First-principles data

HSE06 gives Li₂TaBiO₆ (space group R3, no. 146) ((0001) biaxial strain, ε_∥ = +1.5%, ε_⊥ = 0) a calculated E_gap of 2.92 eV.

HSE06 gives CaSbO₂Cl (space group P2₁/m, no. 11) a calculated E_gap of 4.40 eV.

PBEsol gives half-Heusler LiCdP a calculated E_gap of 0.61 eV. As measured, it has a band gap of 1.3 eV (half-Heusler).

HSE06 gives GeTiO₄ (space group C222₁, no. 20) a calculated E_gap of 6.14 eV.

r2SCAN gives SrAl₂Te₄ (space group P4/nbm, no. 125) ((110) biaxial strain, ε_∥ = -3%, ε_⊥ = 0) a calculated E_gap of 1.67 eV.

N12-SX gives HgZnSe₂ (space group P-4m2, no. 115) (at p = 1.5 GPa) a calculated E_gap of 0.92 eV.

SOGGA11 predicts that Ti₃NbIn₂ (space group P4/mmm, no. 123) (at p = 10 GPa) has a calculated E_gap of 0.00 eV.

PBEsol gives SnSiO4 (space group Cmmm) (at 5 GPa) a calculated E_gap of 2.32 eV.

HSE06 gives CdSnSe₂ (space group P4/mmm, no. 123) (with the lattice vectors of CdHgSe₂) a calculated E_gap of 0.00 eV.

LDA predicts that Pb3SnS4 (space group Amm2) has a calculated E_gap of 0.68 eV.

PBE0 gives B₄P₂AsSb (space group P-4m2, no. 115) a calculated E_gap of 2.13 eV.

r2SCAN+D3(BJ) predicts that Na₃TeF (space group Pm-3m, no. 221) ((001) biaxial strain, ε_∥ = -2.4%, ε_⊥ = 0) has a calculated E_gap of 3.35 eV.

rVV10 gives RhPt (space group Pm-3m, no. 221) a calculated E_gap of 0.00 eV.

HSE12 predicts that K₃ScCl₆ (space group R-3, no. 148) has a calculated E_gap of 6.37 eV.

HSE12s gives GaP (space group P6₃/mmc, no. 194) (at p = 2 GPa) a calculated E_gap of 0.00 eV. Experimentally, GaP (zinc blende, F-43m) at ambient pressure has a band gap of 2.26 eV (indirect).

HISS predicts that Gd₃ScO (space group Pm-3m, no. 221) (at p = 1.5 GPa) (remark: not the ground state) has a calculated E_gap of 0.00 eV.

r2SCANh predicts that In4AlP4As (space group Imm2) has a calculated E_gap of 1.72 eV.

HSE06 predicts that InGe₂ (space group C2/m, no. 12) has a calculated E_gap of 0.00 eV.

HISS gives La₄SnSe₃ (space group I4/mmm, no. 139) ([100] axis strained by +1.6%, remaining dimensions unchanged) a calculated E_gap of 0.00 eV.

HISS predicts that NbVW (space group P-3m1) (+3.6% shear strain between [0001] and [1-100]) (remark: doubtful: it relaxed to a cell whose proportions differ from the given one's by over 8%) has a calculated E_gap of 0.00 eV.

LDA predicts that B11 TiCu (shear strain of +4.5% between the [100] and [001] directions) has a calculated E_gap of 0.00 eV.

HSE06 predicts that HfTiAl₂ (space group P4/mmm, no. 123) has a calculated E_gap of 0.00 eV.

HSE06 gives PbGe₅Si₂ (space group Pmm2, no. 25) (remark: doubtful) a calculated E_gap of 0.40 eV.

HSE06 predicts that KNaTeBr6 (space group P312) has a calculated E_gap of 3.29 eV.